At the PBEsol level, Sn6Cu5Au [P-31m] shows a frequency of the lowest Γ-point optical mode (negative values denote imaginary frequencies) of 56.83 cm⁻¹.
At the r2SCAN level, Ge substituting for Ga in Ta10Ga6C [P-31m] (1 in 12) shows an electronic density of states near the Fermi level (within about 0.4 eV) of 0.399 states/eV per atom.
According to SevenNet-0 (machine-learned potential), the (100) surface of Ba2IrO4 [I4/mmm] (6.0 Å film) has a γ_surf of 0.8 J m-2.
According to DD-r2SCANH, a Co-on-Ti substitution (Co_{Ti}) in pseudobrookite magnesium dititanate (1 in 12) has a calculated E_LUMO − E_HOMO of 3.130 eV, a net μ_spin per cell of 5 μ_B and a largest local magnetic moment (spin contribution) of 3.339 μ_B.
According to PBEsol, the (010) surface of Ba4Sr3Ca2 [C2/m] (10.0 Å film) has a γ_surf of 0.4 J m-2.
At the HSE06+D3(BJ) level, an atomically thin sheet of In3BiSb2Te9 [Cm] (1 layer) (remark: doubtful: it includes the strain energy of another functional's geometry) shows an enthalpy of formation of -0.1 eV per atom.
According to r2SCAN, an Ag-on-Fe substitution (Ag_{Fe}) in L10 FeNi (1 in 16) has an electronic density of states near the Fermi level (within about 0.4 eV) of 0.629 states/eV per atom, a spin polarization ratio near the Fermi energy of -58.52 %, a net μ_spin per cell of 53.98 μ_B and a largest local magnetic moment (spin contribution) of 3.040 μ_B.
At the HSE06 level, the (100) surface of Sn3HgSbAs [P2_1/m] (8.7 Å film) (remark: doubtful: it includes the strain energy of another functional's geometry) shows a γ_surf of 0.2 J m-2.